Simulation summary

We ran r2SCAN on an O atom (bonded to 4 In; 3.60 Å from the defect) at an O vacancy (charge 0; the missing O was bonded to 3 In and 1 Zn; nearest metals In at 2.0 Å, In at 2.2 Å, In at 2.5 Å, Zn at 3.3 Å and In at 3.5 Å) in non-crystalline In-Zn oxide of metal composition In:Zn = 5:1 (remark: not checked against measurements; a learned potential made the glass; it may ionize in a larger cell; with the core hole its sign may differ) and found that its initial-state chemical shift of the O 1s binding energy from its mean in the defect-free film is -0.15 eV and its initial-state O 1s core-level binding energy shift relative to the same atom in the defect-free structure is -0.03 eV.

When the reactant complex of the gas-phase ligand exchange Ta(CH3)2F3 + Al(CH3)3 → Ta(CH3)3F2 + Al(CH3)2F (singlet) is calculated with PBE0-D3(BJ)//ωB97X-D3(BJ) (remark: not checked against measurements), the ΔH(298 K) relative to separated reactants is -49.2 kJ/mol.

When planar-constrained hexagonal h-Zn0.67Mg0.33O doped with La on 4.17% of cation sites and charge-balanced by 2.08% cation vacancies (zero external stress, random alloy modelled by one Zn29Mg16La2O48 SQS) is calculated with HSE06 on r2SCAN+rVV10 geometries (remark: not checked against measurements), the valence band offset relative to the wurtzite phase (anion-aligned) is 0.17 eV and the CBO with respect to the wurtzite phase (anion-aligned, positive if higher than in wurtzite) is 0.08 eV.

When the reaction SiH4* → SiH3* + H* on Si-terminated IrSi(011) (axes b < a < c) precovered with 7.6 Si per nm² (1.57 nm² cell) is calculated with rev-vdW-DF2, the Si-H bond length in the transition state (breaking bond) is 1.67 Å, the rigid-slab imaginary frequency at the first-order saddle point, given as a positive number is 192 cm^-1, the total net Bader charge of the adsorbed species in the TS geometry is -0.20 e and the zero-point energy correction to the forward activation energy is -0.05 eV.

We ran optB86b-vdW on r2SCAN geometries on vacancy-mediated migration of Au in hafnium monocarbide [No. 225] (on the Hf sublattice, in a pair with one Hf vacancy) (remark: not checked against measurements) and found that its binding energy of the solute–vacancy pair (positive values mean binding) is 3.05 eV.

When the band of the C-O stretch of O bonded to C and Ru (one mode per cell) at the reacting site after the step CoCp(CO)2 → Co(C5H5)(CO)* + CO* on clean Ru(0001) (slab model with a cell area of 1.0 nm²) is calculated with r2SCAN+rVV10 (remark: not checked against measurements; the product may have lower forms), the IIR per cell (E ⊥ surface) is 14 km/mol.

When B3 (zinc blende) ZnO containing 4.17 at.% substitutional Li (cation-site basis) and 2.08% compensating V_O (O-site basis) (zero external stress, random alloy modelled by one Zn46Li2O47 SQS) is calculated with r2SCAN+rVV10, the mean Bader charge on Zn atoms is 1.27 e, the mean Bader charge on Li atoms is 0.89 e and the mean Bader charge on O atoms is -1.29 e.

When the Si–N bond-breaking reaction of Si(NH2)2(OH)-NH2 (a cluster representing silicon nitride) with HF and H3PO4 in water (associative mechanism, 3 additional explicit waters, preformed etchant complex at 1 mol/L) is calculated with LC-ωPBE-D3(BJ)/SMD//B3LYP-D4 (remark: this method missed its lab check; the change with temperature is unreliable; ωB97M-V's Si-N barriers are far below those from measured etch rates), the log10 k (Eyring, per bond, k in s⁻¹, 80 °C, 1 M preassociated etchant) is 6.7 and the log10 k (Eyring, per bond, k in s⁻¹, 160 °C, 1 M preassociated etchant) is 8.0.

When the reaction Ir(C2H4)2(Cp)* → Ir(C2H4)(Cp)* + C2H4* on Ir(211) precovered with 7.7 CO per nm² (periodic surface cell of 1.82 square nanometres) is calculated with optB88-vdW//rev-vdW-DF2 (remark: the same calculation in rev-vdW-DF2 missed its lab check on clean surfaces' barriers), the forward activation barrier from the adsorbed reactant is 0.02 eV.

When a Pca2_1 HfO2 (101) slab in vacuum (8 cation layers) (polar c direction, ε∥ = +1.5% (biaxial), both faces bare) is calculated with r2SCAN+rVV10 (remark: this method missed its lab check; it may have no barrier to the lower form; only metastable), the bulk-referenced out-of-plane strain between cation planes 7 and 8 (labeled from the face with positive bound polarization charge) is -19.6 %.

When a vacant indium site near the boundary between the Al2O3 overlayer and arsenic-terminated In0.5Ga0.5As(001) (depth 5.4 Å in In0.5Ga0.5As from interface 2, the lower (001) In0.5Ga0.5As face, As-terminated, in contact with Al2O3, bonded to 4 As) is calculated with HSE06 (remark: one site in one model; one charge is only metastable; this method missed its lab check), the Et − Ev (-1/-2), In0.5Ga0.5As is 1.08 eV, the energy from the -1/-2 defect transition level up to the In0.5Ga0.5As CBM is -0.56 eV, the defect level (-1/-2) above EV of a-Al2O3 is 4.67 eV, the trap depth below the conduction band of amorphous Al2O3, -1/-2 transition is 0.77 eV, the Et − Ev (-1/-3), In0.5Ga0.5As is 0.91 eV and the energy from the -1/-3 defect transition level up to the In0.5Ga0.5As CBM is -0.39 eV.

When an In atom (bonded to 4 O at 2.00 to 2.17 Å) in amorphous In-Ga oxide (In:Ga = 3:1) (defect-free, quenched sample 5) is calculated with HSE06 on r2SCAN geometries (remark: such values missed their lab check, which had only other elements; a learned potential made the glass), the C_Q (e²qQ/h) of ¹¹⁵In is -327 MHz.

When an O atom (bonded to 3 In and 1 Zn; 3.77 Å from the defect) at interstitial H (charge +1; as a hydroxyl; nearest metals Zn at 2.5 Å, Zn at 2.6 Å, In at 2.8 Å, In at 2.8 Å and In at 3.2 Å) in amorphous 2:1:2 indium-gallium-zinc oxide is calculated with r2SCAN (remark: such values missed their lab check; a learned potential made the glass; includes a lasting rearrangement of the glass), the ¹⁷O quadrupolar coupling constant C_Q is -2.73 MHz and the EFG tensor asymmetry is 0.63.

When the band of the Mo-O stretch of O bonded to Mo (the lower in wavenumber of 2 such; one mode per cell) at the reacting site after the step S-H* + MoO2Cl2 → S-MoO2Cl* + HCl on Ge(100)-(2×1), with one SH and one H on each dimer, and every SH on the same side of the row (1.3 nm² cell) is calculated with PBEsol (remark: not checked against measurements; the product may have lower forms; rough, from few k-points), the absolute IR intensity A per cell (E ∥ surface, both directions summed) is 180 km/mol.

When N on O's site next to Zr on La's site in hexagonal La2O3 [P-3m1] (charge +1, spin 1/2, on the O site with 6 La at a mean 2.73 Å, about C1 symmetry) is calculated with PBEsol on HSE06 geometries (remark: this charge is never the stable one), the total net spin on lanthanum atoms is 0.06 electrons, the total net spin on nitrogen atoms is 0.78 electrons, the total net spin on oxygen atoms is 0.18 electrons and the total net spin on zirconium atoms is -0.01 electrons.

When the oxidation of the Ge–Si bond in the SiGe cluster model GeH2(SiH3)-SiH3 by Br2 in aqueous solution (one-step oxidation, [etchant] = 1 M, 3 extra explicit H2O) is calculated with ωB97M-V/C-PCM//B3LYP-D4 (remark: this method missed its lab check), the Gibbs free energy of association of the separated reactants into the reactant complex at 25 °C is 62.1 kJ/mol, the ΔGTS vs. isolated reactants (Ge–Br + Si–Br formation, Ge–Si + Br–Br scission, T = 25 °C) is 111.9 kJ/mol and the G_rel of the product complex (25 °C, reference: infinitely separated reactants) is -244.5 kJ/mol.